formula; system; theory; remark; result
amorphous 1:1:4 indium-gallium-zinc oxide; O atom (bonded to 4 Zn at 1.90 to 2.07 Å), quenched, defect-free, sample ID 2; HSE06 on r2SCAN geometries; "such values missed their lab check; a learned potential made the glass"; oxygen-17 quadrupolar coupling C_Q -1.78 MHz
Si(100)-(2×1) with the dangling bond of every dimer atom saturated by one F; Xe atom (no bond to the surface) of reacted XeF2 (split into Xe (with no bond to the surface) and 2 × F (on Si)), coverage 0.85 × 10¹⁴ cm⁻²; r2SCAN ΔSCF on r2SCAN+rVV10 geometries; "its lab check passed, but had no case like this; other products may be lower"; Xe 3d5/2 BE (vs. E_vac of the adsorbate-free surface, one-point calibration to experiment) 675.58 eV